Computed values

Formula; System; Theory; Remark; Result
amorphous InGaZnO4 of low density (5.24 g/cm³); "In atom (neighbours O at 2.06, 2.11, 2.12, 2.18 and 2.23 Å; nearest metal Zn at 3.02 Å), defect-free, quenched sample 4"; r2SCAN; "not checked against measurements; a learned potential made the glass"; initial-state In 1s binding-energy shift (relative to its element's mean in the defect-free film) -0.27 eV
gas-phase dissociative electron attachment e⁻ + EtC≡CEt → CH3CHCCCH2CH3 + H⁻; parent molecule: 3-hexyne; PBE0-D3(BJ)//ωB97X-D3(BJ); not checked against measurements; thermochemical threshold energy at 0 K 2.90 eV
Al(CH2CHCH2)(C2H5)2* → Al(C2H5)2* + CH2CHCH2* on Al/Ni-terminated NiAl(110); -; harmonic transition-state theory on r2SCAN+rVV10//rev-vdW-DF2; the same calculation in rev-vdW-DF2 missed its lab check on barriers; "log10 of the forward rate constant in s⁻¹ (200 °C) 11.0; log10 of the forward rate constant in s⁻¹ (300 °C) 11.4; log10 of the forward rate constant in s⁻¹ (400 °C) 11.6; log10 of the backward rate constant in s⁻¹ (300 °C, per site at unit coverages) 9.0; log10 of the reaction probability per collision from the gas (300 °C) 0.0"
m-hafnium oxide; Ta interstitial, total spin moment of 1 μB in the +4 charge state and 0 μB in the +3 charge state; HISS; "the spin is unsure; an unsure charge correction"; "mass-weighted displacement ΔQ between the charge states (+4/+3) 1.83 amu^½ Å; largest displacement of an atom between the charge states (+4/+3) 0.09 Å"
an adlayer of SiF on Si-terminated tetragonal WSi2(112); 1.24 nm² cell; r2SCAN+rVV10//rev-vdW-DF2; not checked against measurements; "mean formation energy per adsorbate (0.8 per nm², against HF(g), SiH4(g) and H2(g)) -1.35 eV; mean formation energy per adsorbate (9.6 per nm², against HF(g), SiH4(g) and H2(g)) -1.43 eV; mean formation energy per adsorbate (10.5 per nm², against HF(g), SiH4(g) and H2(g)) -1.33 eV"
(0001)-oriented α-quartz (SiO2) with 9.7 × 10¹⁴ geminal surface hydroxyls per cm²; "etch step (*O)SiF3 + PF5(g) → *OPF4 + SiF4(g) (PF5 breaking the last Si-O back bond; once the site has reacted with 1 HF), A_cell = 1.44 nm²"; HSE06-D3(BJ)//r2SCAN+rVV10 with a ωB97M-V cluster correction; "r2SCAN+rVV10 missed its lab check on barriers; other bonds change too; the saddle covers only part of the step"; reverse barrier (from the adsorbed products) 1.05 eV
P42/mnm phase of SnO2 containing 1.7×10²¹ niobium atoms per cm³ in place of 6.25% of its tin atoms; neutral dopants in a periodic supercell, undoped r2SCAN lattice parameters, without SOC; LAK on r2SCAN geometries; "not checked against measurements; dopant states pin the Fermi level, so the carrier count is an estimate"; Fermi level above the conduction band edge 0.319 eV
Si(100)-(2×1), with one H on each dimer atom; reaction Si-H* + SiCl4 → Si-SiCl3* + HCl (ligand exchange on a hydrogen-ended surface), 1.18 nm² cell; transition-state theory on HSE06-D3(BJ)//r2SCAN+rVV10; not checked against measurements; "log10 of the rate of crossing the barrier in s⁻¹ (from the gas at 1 Torr, per free site, 100 °C) -18.7; log10 of the rate of crossing the barrier in s⁻¹ (from the gas at 1 Torr, per free site, 200 °C) -14.3; log10 of the rate of crossing the barrier in s⁻¹ (from the gas at 1 Torr, per free site, 300 °C) -11.4; log10 of the rate of crossing the barrier in s⁻¹ (from the gas at 1 Torr, per free site, 400 °C) -9.3; log10 of the rate constant of crossing the barrier in s⁻¹ (from the adsorbed state, 100 °C) -13.1; log10 of the rate constant of crossing the barrier in s⁻¹ (from the adsorbed state, 200 °C) -7.6"